Computed values

Compound; Space group; Theory; Volume [Å³ per atom]
BiInMnTe4; R3m; PBE+D3(BJ); 29.2
Be3HgS2Se2; R3m; PET-OMAD-S (machine-learned potential); 17.8